DFT results

The point defect S_Se in a sheet of Sn2Te2Se (1 in every 7 substituted) was studied in DFT-HSE06, where its calculated E_gap (HOMO-LUMO) equals 0.000 eV.
Within DFT-PBEsol, the tetragonal Ti4FeZn(110) surface in P4/mmm (8.3 Å slab) is found to have a mean NN distance of 2.550 Å, a film thickness (nucleus to nucleus) of 6.145 Å and a shortest interatomic distance of 2.389 Å.
Within DFT-r2SCAN, the hexagonal Y3NiIn3Sn2(10-10) surface in P-62m (6.5 Å slab) is found to have a DOS near EF (about ±0.2 eV) of 0.496 states/eV per atom.
triclinic Cs2CeI3Br3 in P1 was studied in DFT-HSE06, where its calculated band gap equals 2.0 eV.
Within DFT-PBEsol, tetragonal Mo5Si3 in I4/mcm is found to have a DOS near EF (about ±0.4 eV) of 0.645 states/eV per atom.
Within DFT-PBEsol, the point defect Cd_Ag in rhombohedral Ba4Ag2Ga in R-3m (1 in every 8 substituted) is found to have an energy of substitution of -0.1 eV.
the monoclinic Mg2HfO4(100) surface in C2/m (21.1 Å slab) was studied in r2SCAN+rVV10, where its calculated band gap equals 4.5 eV.
A (100)-oriented film of CaFeC (around 12 Å in thickness, indices relative to the ordered structure's axes, outermost Ca exchanged for Y) was studied in DFT-HSE06, where its work function Φ equals 3.7 eV.